DFT-r2SCAN gives Fe5Pt3 (C2/m) a volumetric mass density of 13.2 g cm⁻³.
DFT-r2SCAN predicts that Zn3TeO6 (C2/c) has an incompressibility of 137 GPa.
DFT-r2SCAN gives RbTeF5 (Pnma) an energy spacing of the two uppermost valence bands of 0.00 eV.
DFT-r2SCAN gives Y2Co2SiC (Immm) an incompressibility of 125 GPa.